We ran DFT-PBEsol on rhombohedral ScKSe2 (R-3m) and found that its formation energy is -1.64 eV per atom.
We ran r2SCAN with independent particles and HSE06's gap, at long wavelengths on triclinic MoTiHg3O2F8 (P1) and found that its long-wave birefringence by independent particles is 0.484 and its long-wave refractive index by independent particles is 1.96.
When rhombohedral TlNO3 (thallium(I) nitrate) (R3m) (wavelength: 1064) is calculated with at 1064 nm, r2SCAN carried to HSE06's gap by Miller's rule, the phase-matched effective d at 1064 nm in the best direction is 5.45 pm/V, the phase-matched d²/n³ at 1064 nm is 5.53 pm²/V², the powder's d at 1064 nm is 4.18 pm/V and the largest d for like polarisations at 1064 nm is 6.38 pm/V.
We ran DFT (r2SCAN) on orthorhombic BiSrO2Cl (Cmcm) and found that its lattice thermal conductivity in its best direction at 300 K by the Boltzmann equation in r2SCAN is 5.02 W/(m K), its free path beyond which half of the heat is carried at 300 K by the Boltzmann equation in r2SCAN is 11.4 nm, its mean lattice thermal conductivity with one isotope of each element at 300 K by the Boltzmann equation in r2SCAN is 3.05 W/(m K) and its share of the heat-carrying phonons' scattering that is by four-phonon collisions at 300 K by the Boltzmann equation in r2SCAN is 12 %.